DFT results

ScHfRhZn (1 1 0) [P4mm], 4.6 Å thick film / PBEsol+DMFT / largest screened d-shell local moment in the paramagnetic phase 0.016 μB / largest equal-time local magnetic moment of any d shell 1.213 μB / quasiparticle mass renormalization 1.013
Mn$_{23}$C$_6$ [Fm-3m], B$_{C}$ center, substituted fraction x = 1/6 / PBEsol+DMFT / largest screened d-shell local moment in the paramagnetic phase 1.681 μB / largest equal-time local magnetic moment of any d shell 2.528 μB
VPt$_4$SSe$_9$ [P3m1], neutral Pt$_{Se}$ center (site 9 of 9), periodic cell with 45 atoms / PBEsol+DMFT / largest screened d-shell local moment in the paramagnetic phase 1.537 μB / largest equal-time local magnetic moment of any d shell 2.222 μB
defect chalcopyrite MnGa$_2$Se$_4$, Al$_{Mn}$ center, substituted fraction x = 1/5 / PBEsol+DMFT / largest screened d-shell local moment in the paramagnetic phase 4.780 μB / largest equal-time local magnetic moment of any d shell 4.804 μB
Cr$_2$FeRhN [P4/mmm], neutral V$_{Cr}$ center, periodic cell with 30 atoms / PBEsol+DMFT / largest screened d-shell local moment in the paramagnetic phase 0.853 μB / largest equal-time local magnetic moment of any d shell 2.237 μB
Cs3MnH5 [I4/mcm], K substituting for Cs (8-fold site), 1 in 12 / PBEsol+DMFT / largest screened d-shell local moment in the paramagnetic phase 4.724 μB / largest equal-time local magnetic moment of any d shell 4.754 μB
K2LaO6Ru [Fm-3m, #225], neutral v_K, 30 atoms per supercell / PBEsol+DMFT / largest screened d-shell local moment in the paramagnetic phase 0.429 μB / largest equal-time local magnetic moment of any d shell 1.740 μB
CuSiF$_6$ [P-1] / PBEsol+DMFT / largest screened d-shell local moment in the paramagnetic phase 0.971 μB / largest equal-time local magnetic moment of any d shell 0.986 μB
Mn2Ga5, (100) film, about 9 Å thick, with Al for the outermost Ga / PBEsol+DMFT / largest screened d-shell local moment in the paramagnetic phase 3.064 μB / largest equal-time local magnetic moment of any d shell 3.309 μB
TaFe$_4$In [F-43m], neutral Ta$_{Fe}$ center, periodic cell with 24 atoms / PBEsol+DMFT / largest screened d-shell local moment in the paramagnetic phase 0.953 μB / largest equal-time local magnetic moment of any d shell 1.980 μB
NbMnRuAl [F-43m] / PBEsol+DMFT / largest screened d-shell local moment in the paramagnetic phase 1.079 μB / largest equal-time local magnetic moment of any d shell 2.160 μB / quasiparticle mass renormalization 1.808
FeIr3Rh12 [P4/mmm] / PBEsol+DMFT / largest screened d-shell local moment in the paramagnetic phase 2.584 μB / largest equal-time local magnetic moment of any d shell 2.853 μB
HfCo$_2$B$_2$ [I4/mmm], P$_{B}$ center, substituted fraction x = 1/10 / PBEsol+DMFT / largest screened d-shell local moment in the paramagnetic phase 0.094 μB / largest equal-time local magnetic moment of any d shell 1.423 μB
La2Ni2GeAs [P-6m2], Al substituting for Ge, 1 in 4 / PBEsol+DMFT / largest screened d-shell local moment in the paramagnetic phase 0.091 μB / largest equal-time local magnetic moment of any d shell 1.011 μB
CoPt3Cu5 [Fmm2] / PBEsol+DMFT / largest screened d-shell local moment in the paramagnetic phase 1.705 μB / largest equal-time local magnetic moment of any d shell 1.905 μB
V$_2$N [P4$_2$/mnm] / PBEsol+DMFT / largest screened d-shell local moment in the paramagnetic phase 0.223 μB / largest equal-time local magnetic moment of any d shell 1.832 μB / quasiparticle mass renormalization 1.344
VNbO4 [P-6m2], neutral Nb vacancy, 24-atom cell / PBEsol+DMFT / largest screened d-shell local moment in the paramagnetic phase 0.524 μB / largest equal-time local magnetic moment of any d shell 1.588 μB
TiGeSe$_4$ [I4$_1$/a] / PBEsol+DMFT / largest screened d-shell local moment in the paramagnetic phase 0.000 μB / largest equal-time local magnetic moment of any d shell 1.518 μB / quasiparticle mass renormalization 1.043
Co$_2$FeAl [Fm-3m] / PBEsol+DMFT / largest screened d-shell local moment in the paramagnetic phase 2.561 μB / largest equal-time local magnetic moment of any d shell 2.774 μB
MnZn [Pm-3m] / PBEsol+DMFT / largest screened d-shell local moment in the paramagnetic phase 2.911 μB / largest equal-time local magnetic moment of any d shell 3.181 μB
Rb2PdH4 [P42/mnm], (100) surface, 8.7 Å film / PBEsol+DMFT / largest screened d-shell local moment in the paramagnetic phase 0.019 μB / largest equal-time local magnetic moment of any d shell 0.660 μB
WCr$_2$BiO$_8$ [Cmmm], neutral W$_{Cr}$ center, periodic cell with 24 atoms / PBEsol+DMFT / largest screened d-shell local moment in the paramagnetic phase 2.917 μB / largest equal-time local magnetic moment of any d shell 3.079 μB
Ba2Sr2RhAu [P-4m2] / PBEsol+DMFT / largest screened d-shell local moment in the paramagnetic phase 0.003 μB / largest equal-time local magnetic moment of any d shell 0.862 μB / quasiparticle mass renormalization 1.005
AgRhF$_4$ [Cmmm] / PBEsol+DMFT / largest screened d-shell local moment in the paramagnetic phase 0.031 μB / largest equal-time local magnetic moment of any d shell 0.805 μB
Ti3Rh [Cmcm] / PBEsol+DMFT / largest screened d-shell local moment in the paramagnetic phase 0.183 μB / largest equal-time local magnetic moment of any d shell 1.680 μB / quasiparticle mass renormalization 1.200
VRh$_4$Pt$_4$ (1 1 0) [I4/mmm], 5.8 Å thick film / PBEsol+DMFT / largest screened d-shell local moment in the paramagnetic phase 0.230 μB / largest equal-time local magnetic moment of any d shell 1.817 μB / quasiparticle mass renormalization 1.191
monoclinic VTe$_2$, two-dimensional structure, 2L / PBEsol+DMFT / largest screened d-shell local moment in the paramagnetic phase 1.313 μB / largest equal-time local magnetic moment of any d shell 2.272 μB / quasiparticle mass renormalization 1.960
Ru3PtGeSi3 [P4mm] / PBEsol+DMFT / largest screened d-shell local moment in the paramagnetic phase 0.101 μB / largest equal-time local magnetic moment of any d shell 1.428 μB / quasiparticle mass renormalization 1.079
L12 MnPt$_3$ / PBEsol+DMFT / largest screened d-shell local moment in the paramagnetic phase 3.959 μB / largest equal-time local magnetic moment of any d shell 4.065 μB
W$_2$V$_2$S$_5$Te$_3$ [Pm] / PBEsol+DMFT / largest screened d-shell local moment in the paramagnetic phase 0.442 μB / largest equal-time local magnetic moment of any d shell 1.884 μB
K2NaFeO3 [Cmme] / PBEsol+DMFT / largest screened d-shell local moment in the paramagnetic phase 4.632 μB / largest equal-time local magnetic moment of any d shell 4.666 μB
C11b Ti$_2$Pd, Bi$_{Ti}$ center, 25% Bi substitution / PBEsol+DMFT / largest screened d-shell local moment in the paramagnetic phase 0.353 μB / largest equal-time local magnetic moment of any d shell 1.720 μB